Within DFT-PBEsol, ε-titanium(II) oxide is found to have a near-Fermi-level density of states (DOS, window half-width ≈ 0.4 eV) of 0.274 states/eV per atom.
Within SCAN, strontium zincate (space group P4/mmm, #123) is found to have a near-Fermi-level density of states (DOS, window half-width ≈ 0.2 eV) of 0.060 states/eV per atom.
Within hybrid DFT (HSE06), La3Pt6Cu2Au (space group C2/m) is found to have a computed band gap of 0.00 eV.
Within DFT-PBEsol, Ti5MoCo4 (space group P4/mmm, #123) (+0.75% biaxial strain parallel to (110)) is found to have a lowest zone-centre optic mode frequency (negative when imaginary) of 58.97 cm-1.